Simulation summary

## orthorhombic barium monofluoride (space group Fddd)
r2SCAN results
average phonon frequency: 134 cm-1
Debye temp. (from avg. phonon frequency): 256 K
width of the widest forbidden frequency range between phonon bands: 0 cm-1
phonon zero-point energy E_ZP: 24.9 meV/atom
isochoric specific heat capacity (298 K): 0.306 J g⁻¹ K⁻¹

## monoclinic Rb2NaCo(CN)6 (space group P21/c)
r2SCAN results
Rb-projected mean phonon frequency: 62 cm-1
Na-projected mean phonon frequency: 175 cm-1
Co-projected mean phonon frequency: 340 cm-1
C-projected mean phonon frequency: 733 cm-1
N-projected mean phonon frequency: 507 cm-1